C-type scandium sesquioxide, defect pair of hydrogen at an interstitial site and a missing scandium atom, lowest-energy configuration for each charge state | r²SCAN (remark: the pair may not be bound; its two charges lie on unlike sites or axes; not checked against measurements) | (-4/-2) CTL above the VBM: 4.34 eV | pressure derivative of the (-2/-4) level position above the valence-band maximum: 34 meV/GPa | pressure coefficient of E_C − ε(-2/-4): -25 meV/GPa
substitutional defect H_S in an unsupported 1T-HfS2 sheet one monolayer thick | dielectric-dependent range-separated hybrid r²SCAN (remark: a shallow level, mostly set by the cell's size; depends on the cell's size; such values missed their lab check) | (0/+1) CTL above the VBM: 2.37 eV | donor ionization energy (0/+1): 0.68 eV | (+1/0) charge transition level relative to the vacuum level: -5.12 eV